First-principles data

harmonic transition-state theory on optB88-vdW//rev-vdW-DF2 predicts that the CH2CHCH2* → CH2CHCH* + H* step on the Ni-terminated δ-Ni2Si(100) slab (axes b < a < c) (remark: the same calculation in rev-vdW-DF2 missed its lab check on barriers) has a log10 of the forward rate constant in s⁻¹ at 200 °C of 3.8, a log10 of the forward rate constant in s⁻¹ at 300 °C of 5.3, a log10 of the forward rate constant in s⁻¹ at 400 °C of 6.5 and a 300 °C reverse rate constant per site at unit coverages, log10(k/s⁻¹) of 11.0.
rev-vdW-DF2 predicts that the reaction (MeCp)* → cyclo[C(CH2)CHCHCHCH]* + H* on Pt(111) (remark: this method missed its lab check) has an intrinsic activation energy of the surface step, from the adsorbed reactant of 0.77 eV.
transition-state theory on HSE06-D3(BJ)//r²SCAN+rVV10 gives the reaction Si-H* + HfCp(OMe)3 → Si-OMe* + HfH(C5H5)(OMe)2 (HfCp(OMe)3 = (cyclopentadienyl)trimethoxohafnium) on H/Si(100)-(2×1) at one H per dimer atom (1.18 nm² periodic slab, gas held at 10 Pa) (remark: r2SCAN+rVV10 missed its lab check on sticking probabilities; the saddle covers only part of the step) an activation energy of the reaction from the adsorbed state, from the local Arrhenius slope at 250 °C of 0.70 eV, a log10 of the first-order rate constant for reaction of the adsorbed species, in s⁻¹, at 250 °C of 4.7, a log10 of the backward rate constant (s⁻¹) at 250 °C of 9.6 and a log10 γ (γ = reaction probability per collision) at 250 °C of -9.0.
r²SCAN + Landauer transport predicts that interstitial C at the asymmetric 61.9° grain boundary (1 -5 5)/(-7 -1 1) (Σ17) in bcc Mo (site ranked 61 of 64 from the most stable by a learned potential, 0.71 solute atoms per nm²) (remark: this method missed its lab check on pure metals' clean boundaries) has an increase in resistance-area product over the clean boundary of 0.051 fΩ m², a specific resistance of 1.00 fΩ m², a ⟨R⟩ for electrons impinging from the (1 -5 5) grain of 53.4 %, a ⟨R⟩ for electrons impinging from the (-7 -1 1) grain of 55.9 % and a Landauer conductance per unit area of 0.5449 ×10¹⁵ S/m².
PBEsol on HSE06 geometries predicts that a complex of substitutional aluminum on the silicon site and substitutional germanium on the silicon site in alpha-quartz SiO2 (space group #154) (charge 0, spin 1/2, about C1 symmetry, nucleus: Ge with 4 O at 1.71 to 1.80 Å, part of the defect, 1.8 Å from the atom with the most spin) (remark: HSE06, which gave the structure, may spread the hole too far; the isotropic part lacks core polarization) has an a_iso(⁷³Ge) of 11.7 MHz and a ⁷³Ge axial hyperfine parameter b (defined by A∥ = a + 2b) of 0.19 MHz.
PBE0-D3(BJ) gives the gas-phase reaction W(CO)5(CNMe) → W(CO)4(CNMe) + CO (CNMe: methyl isocyanide) a W-C bond length to the leaving ligand in the reactant of 2.041 Å, a total Mayer-Wiberg bond order to the leaving ligand of 0.84, a relaxed force constant of the cleaved bond, before cleavage of 247 N/m, a Q_Bader(L), L = leaving ligand, reactant geometry of -0.29 e and an electronic dissociation energy to unrelaxed fragments of 224 kJ mol⁻¹.
B2GP-PLYP-D3(BJ)//ωB97X-D3(BJ) predicts that gaseous MoO2HCl (name: chlorohydridodioxomolybdenum) (remark: not checked against measurements; spin-contaminated) has a vertical ionization energy of 12.54 eV.
GGA-PBEsol gives perovskite CaTiO3:Mg,Ta (1 Mg_Ti + 2 Ta_Ti per 8 f.u.) (stress-free P1 cell, most stable ordering found, pseudocubic frame with a ≤ b ≤ c, single-domain state at 0 K, strain held fixed) (remark: the same calculation in r2SCAN+rVV10 missed its lab check; the cell is polar, so this may be a frozen ferroelectric's response; r2SCAN+rVV10 overestimates undoped CaTiO3's permittivity) a ⟨ε_s⟩ of 119, an ε_s along a of 138, a static dielectric constant along b of 159 and an ε_c(0) of 59.3.